With MACE-MPA-0 (machine-learned potential), we obtain for the lead zinc telluride PbZnTe2 [P3m1, No. 156] (remark: doubtful: it includes the strain energy of another functional's geometry) a ΔE_f of -0.34 eV/atom.
With PET-OMat-S (machine-learned potential), we obtain for InGaSbAs [R3m] a ΔE_f of -0.16 eV/atom.